DFT results

Crystal & System & Theory & Remark & Shift of the vacuum level by the adsorbate (relative to the adsorbate-free surface) [eV] \\
\hline
am-SiO$_2$ with a surface OH concentration of 4.1 per nm² & intact adsorbed BuOH, coverage 0.69 per nm² & r2SCAN on r2SCAN+rVV10 geometries & one small patch, and a learned potential made the glass; the surface is metastable, as it has a lower form & -0.15 \\
hydroxylated α-Al$_2$O$_3$(0001) surface with 15.3 bridging OH groups per nm² & adsorbed product of the step O-H* + SiH2(NHtBu)2 → O-SiH2(NHtBu)* + tBuNH2, coverage 0.73 per nm² & r2SCAN on r2SCAN+rVV10 geometries & the product may have lower forms & 0.06 \\
hydroxylated ($\bar{1}$11) surface of monoclinic HfO$_2$ with 2.3 terminal and 2.3 bridging OH groups per nm² & intact adsorbed SiH4, coverage 0.76 per nm² & r2SCAN on r2SCAN+rVV10 geometries & - & 0.12 \\
silicon (100) surface (2×1) whose dimers each carry one hydrogen atom and one NH$_2$ group, with all the groups on the same side of the row & reacted Cl2 (split into Cl (on Si) and Cl (with no bond to the surface)), coverage 0.85 per nm² & r2SCAN on r2SCAN+rVV10 geometries & other products may be lower & 0.66 \\
bare a-InGaZnO$_4$ & adsorbed product of the step Ta(NMe2)5 → Ta(NMe2)4* + NMe2*, coverage 0.86 per nm² & r2SCAN on r2SCAN+rVV10 geometries & one small patch, and a learned potential made the glass; the product may have lower forms & -1.52 \\
AlN(0001), with NH2 on three in four of the top Al atoms and NH3 on the rest & intact adsorbed AlMe2(OiPr), coverage 1.00 per nm² & r2SCAN on r2SCAN+rVV10 geometries & the slab has an unscreened polarization field & 0.74 \\
pristine (0001) facet of β-phase Si$_3$N$_4$ & intact adsorbed SiCl4, coverage 0.67 per nm² & r2SCAN on r2SCAN+rVV10 geometries & the surface is metastable, as it has a lower form; at best metastable, as a reacted form is lower & -0.50 \\
pristine MgO (100) facet & intact adsorbed Zr(NEtMe)4, coverage 0.71 per nm² & r2SCAN on r2SCAN+rVV10 geometries & - & -0.09 \\